Calculated properties

Within r2SCAN+rVV10, the reaction O-SiH(NMe2)2* + H → O-SiH(NMe2)* + HNMe2 (ligand's removal by a hydrogen atom; following O-H* + SiH(NMe2)3 → O-SiH(NMe2)2* + HNMe2; the grafted Si is bonded to one O of the surface) on low-cristobalite SiO2(101) with 4.9 single silanol groups per square nanometre (lateral cell area of 1.63 nm²) (remark: the saddle covers only part of the step) is found to have a R(H-N) in the transition-state geometry, new bond of 1.28 Å, a TS bond length of the Si–N bond that is cleaved of 1.79 Å and a lower bound on the TS imaginary frequency of 924 cm⁻¹.
Within r2SCAN+rVV10, an N atom (bonded to 2 H and C, and to Co of the surface) of intact adsorbed aniline on bare Co(0001) (coverage 1.19 per nm²) is found to have a N-H bond distance of 1.01 Å, a N-C bond distance of 1.41 Å, a d(N–Co_surf) of 2.14 Å and a z − z(top heavy atom of the adsorbate-free surface) of 2.3 Å.